ZrTe2 (R-3m, #166) | r²SCAN+D3(BJ) (remark: without LO-TO splitting) | highest phonon wavenumber at q = 0 (without LO–TO splitting) 215 cm-1